Simulation summary

At the r²SCAN level, a Zn atom (bonded to 4 O; 2.87 Å from the defect) (the lower in shift of 2 such) at an O vacancy (charge +2; the missing O was bonded to 2 In and 2 Zn; nearest metals In at 2.4 Å, In at 2.5 Å, Zn at 2.5 Å, Zn at 2.9 Å and Zn at 2.9 Å) in amorphous indium zinc oxide with an atomic In:Zn ratio of 1:3 (remark: not checked against measurements; a learned potential made the glass; without the cell's charged background, about 0.2 eV higher per unit of positive charge; with the core hole its sign may differ) shows a Zn 1s binding energy shift in the initial-state approximation, relative to the Zn mean in the pristine film of -0.07 eV and an initial-state chemical shift of the Zn 1s XPS binding energy from the same atom's defect-free value of 0.03 eV.

At the rev-vdW-DF2 level, atomic H adsorbed on Al/Ni-terminated NiAl(110) precovered with 2.4 dmap per nm² (1.64 nm² cell, dmap: 1-dimethylamino-2-propoxide) (remark: the layer rearranges into a lower form than its reference) shows a net QTAIM charge on the adsorbate of -0.44 e, a change in surface work function after adsorption of -0.03 eV and a highest-frequency harmonic mode of the adsorbate of 1221 cm^-1.